Sc8CS4 [R-3m] / r2SCAN / mean Bader effective charge Q$_B$ of Sc: 1.16 e / mean Bader effective charge Q$_B$ of C: -2.48 e / mean Bader effective charge Q$_B$ of S: -1.70 e
FeCo6 [R-3m] / r2SCAN / mean Bader effective charge Q$_B$ of Fe: 0.26 e / mean Bader effective charge Q$_B$ of Co: -0.04 e
Pd2AgGa6 [C2/m] / r2SCAN / mean Bader effective charge Q$_B$ of Pd: -0.52 e / mean Bader effective charge Q$_B$ of Ag: -0.18 e / mean Bader effective charge Q$_B$ of Ga: 0.20 e
hexagonal Y$_2$PdSb$_2$ [No. 186] / r²SCAN+rVV10 / mean Bader effective charge Q$_B$ of Y: 1.73 e / mean Bader effective charge Q$_B$ of Pd: -0.94 e / mean Bader effective charge Q$_B$ of Sb: -1.26 e
AgCuBr6 [P-1] / r²SCAN+rVV10 / mean Bader effective charge Q$_B$ of Ag: 0.63 e / mean Bader effective charge Q$_B$ of Cu: 0.81 e / mean Bader effective charge Q$_B$ of Br: -0.24 e
monoclinic Cs$_2$Li$_2$PuS$_4$ [No. 12] / r²SCAN+rVV10 / mean Bader effective charge Q$_B$ of Cs: 0.79 e / mean Bader effective charge Q$_B$ of Li: 0.87 e / mean Bader effective charge Q$_B$ of Pu: 1.97 e / mean Bader effective charge Q$_B$ of S: -1.32 e
orthorhombic Nb$_3$W$_2$B$_6$ [No. 65] / r2SCAN / mean Bader effective charge Q$_B$ of Nb: 1.30 e / mean Bader effective charge Q$_B$ of W: 0.63 e / mean Bader effective charge Q$_B$ of B: -0.86 e
Rb3Sr2PuO6 [C2/m] / r²SCAN+U / mean Bader effective charge Q$_B$ of Rb: 0.81 e / mean Bader effective charge Q$_B$ of Sr: 1.57 e / mean Bader effective charge Q$_B$ of Pu: 2.52 e / mean Bader effective charge Q$_B$ of O: -1.35 e